First-principles data

formula; space group; system; theory; lattice constant a [Å]; c [Å]; average distance from the dopant site to its 9 nearest neighbors [Å]; relative change in volume per atom [%]
Tl2Po; P3; Sb at the Po position (site 1 of 3), 16.7% Sb-doped; r2SCAN+rVV10; 8.588; 4.777; 3.335; -3.850